Computed values

compound; symmetry; case; theory; average volume per atom [A^3/atom]
CdK4P2; R-3m, rhombohedral; +2% axial strain in the [0001] direction; MACE-MPA-0 (machine-learned potential); 36.3
rubidium telluride; P63/mmc, hexagonal; at 4.5 GPa; PET-MAD-S 1.6 (machine-learned potential); 34.6
Mg3Al2N4; C2/c; +3% biaxial strain in the (100) plane; PBE; 11.4
PdNi; P-3m1, trigonal; -0.5% axial strain in the [11-20] direction; PBE; 13.3
CrW2O9; Cmmm, orthorhombic; -; PBE; 14.6
FeB-type titanium monosilicide; -; -2% axial strain in the [100] direction; LDA; 14.1
SnSi2; Imma, orthorhombic; at 3 GPa; GFN1-xTB (tight binding); 23.8
CdSnS2; P4mm, tetragonal; at 0.5 GPa; rev-vdW-DF2; 23.9